Simulation summary

hydroxylated α-Al₂O₃ (0001) facet with bridge-bonded OH at a surface concentration of 15.3/nm², V atom (in C6H14O3V; bonded to 3 O, and to O of the surface) of the adsorbed product of the step O-H* + VO(OiPr)3 → O-VO(OiPr)2* + iPrOH, coverage 0.73 per nm²
functional: r²SCAN+rVV10
remark: the product may have lower forms
shortest bond length V-O: 1.60 Å
longest bond length V-O: 1.79 Å
bond length V-O (to the surface): 1.74 Å
height above the adsorbate-free surface's top heavy atom: 1.8 Å